When the point defect Ni_i in C-type O3Y2 (dopant-favourable growth limit, μ_Ni − μ_Ni(elemental) = 0 eV) is calculated with r2SCAN with HSE06 band edges (remark: a lower state may be missing; the defect may not keep this charge in a larger cell; not checked against measurements), the formation energy in the -3 charge state with the Fermi level at the valence band maximum is 19.75 eV and the formation energy in the -4 charge state with the Fermi level at the valence band maximum is 25.79 eV. When the point defect Ir_Sc in monoclinic ordered Sc0.125Al0.875N (space group No. 8) (ordered alloy, under the most favorable growth conditions for the defect, Δμ_Ir = 0 eV and Δμ_Sc = -3.33 eV relative to the elemental phases) is calculated with r2SCAN with HSE06 band edges (remark: the host itself is unstable; the chemical potentials are unsure; not checked against measurements), the formation energy in the +2 charge state with the Fermi level at the valence band maximum is -0.45 eV, the formation energy in the +1 charge state with the Fermi level at the valence band maximum is 1.54 eV, the formation energy in the 0 charge state with the Fermi level at the valence band maximum is 4.26 eV, the formation energy in the -1 charge state with the Fermi level at the valence band maximum is 7.66 eV, the formation energy in the -2 charge state with the Fermi level at the valence band maximum is 11.93 eV and the energy of defect formation with the Fermi level at the gap centre is 4.21 eV. We ran r2SCAN with HSE06 band edges on Ta on Al's site in Ga3AlP4 (space group P-43m) (an ordered alloy, in the growth that favours it most, with chemical potentials relative to the elements of -1.85 eV for Ta and -1.29 eV for Al) (remark: the defect may not keep this charge in a larger cell; not checked against measurements) and found that its formation energy in the -2 charge state with the Fermi level at the valence band maximum is 7.71 eV. When the point defect B_Sb in monoclinic BiSbTe3 (space group No. 10) (ordered alloy, under the most favorable growth conditions for the defect, Δμ_B = 0 eV and Δμ_Sb = -0.33 eV relative to the elemental phases) is calculated with r2SCAN+rVV10 with HSE06 band edges (remark: an unsure finite-size correction; a lower state may be missing; not checked against measurements), the formation energy in the -2 charge state with the Fermi level at the valence band maximum is 3.06 eV. When the point defect Mn_i in tetragonal BaO3Ti (space group No. 99) (dopant-favourable growth limit, μ_Mn − μ_Mn(elemental) = 0 eV) is calculated with r2SCAN with HSE06 band edges (remark: the perfect host is probably unstable at 0 K; a lower state may be missing; not checked against measurements), the formation energy in the +3 charge state with the Fermi level at the valence band maximum is -5.53 eV, the formation energy in the +2 charge state with the Fermi level at the valence band maximum is -2.77 eV and the energy of defect formation with the Fermi level at the gap centre is -0.57 eV. We ran r2SCAN+rVV10 with HSE06 band edges on vanadium (V, which isn't a vacancy) on Sb's site in orthorhombic Sb2Se3 (space group Pnma) (on the 4c site with 5 Se neighbours at a mean 2.84 Å, in the growth that favours it most, with chemical potentials relative to the elements of -2.58 eV for V and -0.71 eV for Sb) (remark: not checked against measurements) and found that its formation energy in the +2 charge state with the Fermi level at the valence band maximum is 0.07 eV, its formation energy in the +1 charge state with the Fermi level at the valence band maximum is 0.35 eV, its formation energy in the 0 charge state with the Fermi level at the valence band maximum is 0.93 eV, its formation energy in the -1 charge state with the Fermi level at the valence band maximum is 1.76 eV and its energy of defect formation with the Fermi level at the gap centre is 0.93 eV. When Be on Zn's site in zinc-blende ZnSe (space group F-43m) (in the growth that favours it most, with chemical potentials relative to the elements of -0.17 eV for Be and 0 eV for Zn) is calculated with r2SCAN with HSE06 band edges (remark: not checked against measurements), the formation energy in the 0 charge state with the Fermi level at the valence band maximum is 0.17 eV and the energy of defect formation with the Fermi level at the gap centre is 0.17 eV. When the point defect Pd_i in cubic ordered ZnSe0.25S0.75 (space group No. 215) (chemically ordered alloy, growth conditions giving the lowest formation energy, Δμ(Pd) = -0.17 eV with respect to elemental Pd) is calculated with r2SCAN with HSE06 band edges (remark: a lower state may be missing; not checked against measurements), the formation energy in the +2 charge state with the Fermi level at the valence band maximum is 0.72 eV, the formation energy in the +1 charge state with the Fermi level at the valence band maximum is 1.00 eV, the formation energy in the 0 charge state with the Fermi level at the valence band maximum is 1.94 eV, the formation energy in the -1 charge state with the Fermi level at the valence band maximum is 5.69 eV, the formation energy in the -2 charge state with the Fermi level at the valence band maximum is 8.97 eV and the energy of defect formation with the Fermi level at the gap centre is 1.94 eV.